Computed values

compound; space group; functional; ρ_calc [g/cm3]; formation energy ΔEcp relative to the most competing phases [meV per atom]; E_coh per atom [eV atom⁻¹]
B2O6S; I-42d; PBE; 2.67; 47; 5.57